Simulation summary

When an antiparallel bilayer of GaSe-type AlTe on InSe in AbbA CbbC stacking (sites lettered from the bottom, anions in capitals, strained to a common lattice) is calculated with rev-vdW-DF2 (remark: not checked against measurements; sensitive to the choice of valence shells), the energy relative to AbbA BaaB stacking is -6.26 meV per unit cell and the spacing of the atomic planes bounding the van der Waals gap is 3.175 Å.
We ran HSE06 ΔSCF on a Si atom (bonded to 4 O at 1.56 to 1.67 Å; 4.1 Å from the defect's centre; 0.4 Å into the amorphous SiO2 from the interface) at interstitial O (charge 0; 1.3 Å into the amorphous SiO2 from the interface) in a stack of orthorhombic HfO2(100) on amorphous SiO2 (remark: atoms' shifts narrowly missed their lab check; one small model of the interface; the frozen core made Si's shifts 12% too large in test molecules) and found that its Si 2p binding energy shift with respect to the same atom without the defect is 0.02 eV.
We ran scalar-relativistic r²SCAN on a two-atom system of uncharged V and Pb in free space (pair potential normalized to the Coulomb repulsion of the bare nuclei, lowest electronic state obtained) (remark: not checked against measurements; r2SCAN's free V atom has a configuration that isn't the lowest in CCSD(T); lacks spin-orbit coupling, which matters here) and found that its Coulomb screening function at an internuclear distance of 1.6 Å is 0.000951, its Coulomb screening function at an internuclear distance of 1.8 Å is 0.000417, its Coulomb screening function at an internuclear distance of 2 Å is 0.000123, its Coulomb screening function at an internuclear distance of 2.2 Å is -2.35e-05 and its Coulomb screening function at an internuclear distance of 2.4 Å is -0.000110.
We ran HSE06 on the Mg-for-In substitution in the near-interface region of an a-Al2O3/bixbyite In2O3(001) stack (at a depth of 3.8 Å from interface 1 in bixbyite In2O3) (remark: one site in one model; this method missed its lab check) and found that its ε(+1/-1) − E_VBM of bixbyite In2O3 is 1.01 eV.
When a surface Ti atom (bonded to 7 Si, and to N of the adsorbate; 0.2 Å above the adsorbate-free surface's top heavy atom; one of 2 alike) beside reacted Sn(NMe2)4 (split into C2H6NSn (on Si and Ti), 2 × C2H6N (on Ti) and C2H6N (on Si)) on bare (001) surface of C54-TiSi2 (adsorption density 0.64 nm⁻²) is calculated with r²SCAN+rVV10 (remark: the thin slab distorts; the surface is metastable, as it has a lower form; other products may be lower), the shortest Ti–Si bond length is 2.67 Å, the d_max(Ti–Si) is 2.85 Å and the surface–adsorbate Ti–N bond length is 2.01 Å.
When a two-atom system of uncharged V and Pt in free space (lowest electronic state found, relative to the separated-atom limit) is calculated with scalar-relativistic CCSD(T) (remark: not checked against measurements; lacks spin-orbit coupling, which matters here; less sure, as one determinant describes the pair poorly), the interaction potential at an internuclear distance of 1.8 Å is -2.087 eV.
When AsI2⁻ formation by electron attachment to gas-phase AsOI2 with loss of a neutral oxygen atom is calculated with CCSD(T)//ωB97X-D3(BJ) (remark: not checked against measurements; a ground state's spin is unsure), the thermochemical reaction threshold ΔE(0 K) is 1.34 eV.
We ran PBEsol ΔSCF on HSE06 geometries on an N atom (bonded to 3 Si at 1.71 to 1.76 Å; 1.8 Å from the defect's centre; 2.2 Å into the amorphous Si3N4 from the interface) at a Si dangling bond (backed by two N and one O) (charge +1; 1.9 Å into the amorphous Si3N4 from the interface) in a stack of SiO2 on the Si3N4 substrate (remark: atoms' shifts narrowly missed their lab check; one small model of the interface) and found that its N 1s binding energy shift with respect to the same atom without the defect is 1.13 eV, its initial-state component of the N 1s CLS vs. the same atom in the defect-free cell is 1.18 eV and its final-state term of ΔE_B(N 1s) relative to the same atom in the defect-free model is -0.05 eV.
When the gas-phase dissociative ionization e⁻ + AlHMeCl → AlMeCl⁺ + H + 2 e⁻ is calculated with CCSD(T)//ωB97X-D3(BJ) (remark: not checked against measurements), the thermochemical reaction threshold ΔE(0 K) is 10.54 eV.
We ran PBE0-D3(BJ)/SMD//B3LYP-D4 with no outer waters on the aqueous equilibrium [Fe(CN)5(H2O)]²⁻ + CN⁻ ⇌ [Fe(CN)6]³⁻ + H2O (ligand, in any protonation state: cyanide) (remark: the same calculation in ωB97M-V/SMD missed its lab check; the method's mean absolute error on like measurements is 8.8 log units; a species' energy may be somewhat high, as it was relaxed in another filling of its open shell) and found that its log stability constant (log₁₀ K) at 25 °C is 14.3.
We ran LC-ωPBE-D3(BJ)/SMD//B3LYP-D4 on Ge–Si scission by 2 HF(aq) in the GeH2(SiH3)-SiH3 cluster representing SiGe (3 additional explicit water molecules, 1 M preassociated etchant, direct pathway without adduct formation) (remark: this method missed its lab check; the change with temperature is unreliable; ωB97M-V's barriers for Ge and SiGe are far above those from measured etch rates) and found that its common logarithm of the transition-state theory (TST) rate per bond per second with 1 molar pre-associated etchant at 80 °C is -16.3.
We ran scalar-relativistic PBE0 on a two-atom system of uncharged He and Kr in free space (lowest electronic state found, relative to the separated-atom limit) (remark: the same calculation in r2SCAN missed its lab check on noble gases' repulsion below 80 eV) and found that its interaction potential at an internuclear distance of 1.3 Å is 10.07 eV, its interaction potential at an internuclear distance of 1.4 Å is 7.336 eV, its interaction potential at an internuclear distance of 1.5 Å is 5.306 eV, its interaction potential at an internuclear distance of 1.6 Å is 3.811 eV, its interaction potential at an internuclear distance of 1.8 Å is 1.927 eV and its interaction potential at an internuclear distance of 2 Å is 0.950 eV.
When the surface reaction NH3_ads + I_ads → NH2_ads + HI_ads on Al-terminated Al3Ta(110) is calculated with RPBE//rev-vdW-DF2 (remark: a lower minimum lies just before the saddle), the transition-state energy relative to the separately adsorbed reactants is 1.51 eV.
When the reaction O-H* + TaCl5 → O-TaCl4* + HCl (first ligand exchange) on OH-terminated amorphous Ta2O5 (4.7 OH/nm²) (1.27 nm² simulation cell) is calculated with transition-state theory on RPBE//r²SCAN+rVV10 (remark: r2SCAN+rVV10 missed its lab check on barriers; one patch of a glass that a learned potential made; other bonds change too; the products lie above the transition state), the lg(k/s⁻¹), adsorbed state → TS, at 100 °C is 9.7, the lg(k/s⁻¹), adsorbed state → TS, at 200 °C is 10.5, the lg(k/s⁻¹), adsorbed state → TS, at 300 °C is 11.1 and the lg(k/s⁻¹), adsorbed state → TS, at 400 °C is 11.5.
We ran HSE06 on r²SCAN geometries on the recoil ejection of O from the surface of bare amorphous HfO2 (O recoil perpendicular to and away from the surface, outermost site, 2 O–Hf surface bonds, cell area 1.19 nm², 0 K) (remark: not checked against measurements; a learned potential made the glass) and found that its energy cost of removing a neutral oxygen atom with all atomic positions fixed is 9.27 eV.
When an N atom (in C8H19N2OW; bonded to C and W; one of 2 alike) of the adsorbed product of the step O-W(NtBu)2(NMe2)* + H2O → O-W(NtBu)2(OH)* + HNMe2 (earlier: W(NtBu)2(NMe2)2 binds at O-H and loses NMe2 as HNMe2) on SiO2(101) (α-cristobalite, single SiOH: 4.9 nm⁻²) (adsorption density 0.61 nm⁻²) is calculated with HSE06 ΔSCF on r²SCAN+rVV10 geometries (remark: not checked against measurements; the product may have lower forms), the core-level N 1s binding-energy shift (relative to N bonded to C and W in gaseous W(NtBu)2(NMe2)2) is 0.66 eV.